Q: What does BEEF-vdW on rev-vdW-DF2 geometries give for an ordered monolayer of the phosphonic acid C11H23O3P (R-PO(OH)2 → RPO3H* + ½ H2, R = undec-10-enyl) on unmodified copper (111) (4.55 molecules per nm², 1 per cell) (remark: this kind of calculation missed its lab check; such changes were mostly too negative)?
A: The work function shift relative to the uncoated surface is -0.51 eV.